Computed values

cubic Laves phase NbBe2; PBEsol, fully quasi-harmonic; average linear CTE at room temperature from full quasi-harmonic PBEsol calculations: 7.4 ×10⁻⁶ K⁻¹